Calculated properties

niobium vanadium oxide (NbV2O6) in P2_1 by DFT-r2SCAN → elastic shear modulus 104 GPa, elastic modulus (E) 272 GPa
Ni2Sm2Si2I in P-4m2 by DFT-r2SCAN → average volume per atom 22.4 Å3/atom
NaLiSrGeO4 in I-4 by DFT-HSE06 → calculated VBM–CBM gap 5.65 eV
Bi3AcK3RbS8 in R32, nonmagnetic calculation by r2SCAN+rVV10 → density 4.80 g/cm^3, cohesive energy (E_coh) 3.73 eV atom⁻¹
CsBa4Si5 in Pmmn by r2SCAN+rVV10 → E_form -0.46 eV atom⁻¹
rubidium thorium antimonide (RbTh2Sb3) in P-3m1, elements: metals by r2SCAN+rVV10 → lowest energy change on exchanging the positions of two dissimilar atoms 2.29 eV
Tl2Ti2O5 in Pbam by DFT-r2SCAN → calculated VBM–CBM gap 1.51 eV
PdSnTe in Pbca by DFT-r2SCAN → E_form -0.45 eV atom⁻¹